Crystal; System; Method; Remark; O 1s BE shift (initial state only) vs. mean O BE of the defect-free film [eV]; Initial-state O 1s core-level binding energy shift relative to the same atom in the defect-free structure [eV]
non-crystalline InGaZnO4; "O atom (bonded to 1 In, 1 Ga and 1 Zn; 2.77 Å from the defect) at an O vacancy (charge +2; the missing O was bonded to 2 In and 1 Ga; nearest metals Ga at 2.4 Å, In at 2.5 Å, In at 2.5 Å, Ga at 3.0 Å and Zn at 3.1 Å)"; DFT-r2SCAN; "not checked against measurements; a learned potential made the glass; without the cell's charged background, about 0.2 eV higher per unit of positive charge; with the core hole its sign may differ"; 0.21; 0.40